Simulation summary

Formula & Symmetry & Theory & Remark & CaBi–PtBi mixing energy (P63/mmc endmembers as reference) [meV/atom] \\
\hline
Bi₂PtCa & P6̄m2 & WC & doubtful: it includes the strain energy of another functional's geometry & 163.9 \\